{"compound": "Y2Pt7Ga12", "space_group": "P-6", "method": "DFT (r2SCAN)", "shear modulus μ [GPa]": 41, "elastic modulus (E) [GPa]": 113}
{"compound": "BaBiSe3", "space_group": "P212121", "method": "r2SCAN+rVV10", "density ρ [g cm⁻³]": 6.40, "energy above the lowest-energy combination of other phases [meV atom⁻¹]": -5, "E_coh per atom [eV per atom]": 3.80}